When Mn5Ga6 [C2/m] (without spin polarization) is calculated with r²SCAN, the energy of formation is 0.28 eV/atom.

We ran r²SCAN on cubic BaNbO3 and found that its least plasma energy over polarisations is 4.67 eV, its ratio of the second-greatest to the greatest of the three principal plasma energies is 1, its share of sunlight that a flat surface absorbs is 38 %, its transmittance of daylight through a film 10 nm thick is 97 %, its plasmonic quality −ε1/ε2 at 633 nm is 3.26 and its reflectance at 633 nm is 74 %.